With PBEsol, we obtain for Ga5Al3Sb8 [R3m] a computed direct band gap of 0.301 eV. With PBEsol, we obtain for ScAg2Ga [P4/mmm] a bulk elastic modulus of 91 GPa.